Computed values

Crystal; Symmetry; Case; Method; Remark; Result
4H-SiC; -; pair made of an O interstitial and Si-site Sc, 4H polytype, charge 0, spin 1/2, on the quasi-cubic site of Si, about Cs symmetry, nucleus: Si with 1 O at 1.66 Å and 3 C at 1.84 to 1.86 Å, 2.66 Å from the atom with the most spin; HSE06; -; "net spin on the atom (in its Voronoi cell) 0.013 electrons; net s spin on the atom (in its PAW sphere) 0.004 electrons; net p spin on the atom (in its PAW sphere) 0.011 electrons; net d spin on the atom (in its PAW sphere) 0.003 electrons"
monoclinic HfO2; -; pair made of a H interstitial and Hf-site Y, charge -1, spin 1/2, about C1 symmetry, nucleus: Hf with 7 O at 2.05 to 2.24 Å, 3.54 Å from the atom with the most spin; PBEsol on HSE06 geometries; this charge is never the stable one; net spin on the atom (in its Voronoi cell) 0.015 electrons
zinc-blende GaAs; F-43m; interstitial Fe, charge +2, spin 2, about C3v symmetry, nucleus: Ga with 4 As at 2.44 to 2.51 Å, 5.12 Å from the atom with the most spin; PBEsol on HSE06 geometries; -; net spin on the atom (in its Voronoi cell) -0.004 electrons
m-ZrO2; -; Zr-site Ir, charge -2, spin 1/2, about C1 symmetry, nucleus: Zr with 7 O at 2.05 to 2.22 Å, 3.58 Å from the atom with the most spin; HSE06; this charge is never the stable one; "net spin on the atom (in its Voronoi cell) 0.002 electrons; net s spin on the atom (in its PAW sphere) 0.001 electrons; net d spin on the atom (in its PAW sphere) 0.001 electrons"
c-Si; -; pair made of a Cr interstitial and a substitutional Au atom, charge +1, spin 1, about C3v symmetry, nucleus: Si with 4 Si at 2.34 to 2.41 Å and 1 Cr at 2.50 Å, 2.5 Å from the atom with the most spin, mean of 3 alike; r2SCAN on HSE06 geometries; may be spin-contaminated; net spin on the atom (in its Voronoi cell) 0.041 electrons
ordered Hf0.5Zr0.5O2; Pc; pair made of a H interstitial and Hf-site W, polar orthorhombic phase, Hf and Zr in alternate (001) planes, charge 0, spin 1/2, about C1 symmetry, nucleus: Zr with 7 O at 2.04 to 2.26 Å, 3.49 Å from the atom with the most spin; HSE06; -; "net spin on the atom (in its Voronoi cell) 0.003 electrons; net s spin on the atom (in its PAW sphere) 0.002 electrons; net d spin on the atom (in its PAW sphere) 0.002 electrons"
zinc-blende Si0.5Ge0.5; -; Si-site Co, an ordered alloy, charge 0, spin 1/2, about C3v symmetry, nucleus: Ge with 1 Co at 2.35 Å and 3 Si at 2.40 Å, 2.35 Å from the atom with the most spin; r2SCAN on HSE06 geometries; may be spin-contaminated; net spin on the atom (in its Voronoi cell) 0.072 electrons